First-principles data

## bare Mo(110), surface Mo atom (bonded to 10 Mo, and to O of the adsorbate; 0.1 Å above the adsorbate-free surface's top heavy atom; one of 2 alike) beside intact adsorbed MeSO3H, coverage 0.89 per nm²
r²SCAN on r²SCAN+rVV10 geometries results
remark: at best metastable, as a reacted form is lower
Bader charge of Mo (ground state): 0.14 e
Bader charge of Mo (with the core hole, counting its charge): -0.29 e